First-principles data

Within transition-state theory on optB88-vdW//r2SCAN+rVV10, the reaction [C2H5O]* + Mo(cht)(CO)3 → [C2H5O]Mo(cht)(CO)2* + CO (Mo(cht)(CO)3 = tricarbonyl(cycloheptatriene)molybdenum) at a full inhibitor layer of ethanol (bound by EtOH → C2H5O* + ½ H2; 6.7 per nm²), less one molecule per cell, on pristine W(110) (in-plane cell area 1.48 nm², pressure of the gas 10 Pa) (remark: not checked against measurements; from a constrained structure, not a true saddle; other bonds change too; the reference layer relaxed to a lower form; the top is only an upper limit; the top may be a constrained point on the way into the layer; with estimated vibrations) is found to have a decadic logarithm of the rate coefficient in s⁻¹ for reaction out of the adsorbed state at 250 °C of -8.2.
The reaction [C7H5O2]* + MoCl5 → Cl* + [C7H5O2]MoCl4 at a full inhibitor layer of benzoic acid (bound by PhCOOH + OH* → C7H5O2* + H2O; 3.4 per nm²) on non-crystalline SiO2 with 4.1 surface OH groups per square nanometer (in-plane cell area 1.45 nm², pressure of the gas 10 Pa) was studied in transition-state theory on r2SCAN+rVV10 (remark: not checked against measurements; one patch of a glass that a learned potential made; the slab has a lower form; with estimated vibrations), where its log10 of the rate coefficient for desorption of the gaseous product in s⁻¹ at 400 °C equals 11.9 and its log10 of the probability of reaction per gas-surface collision at 400 °C equals -16.2.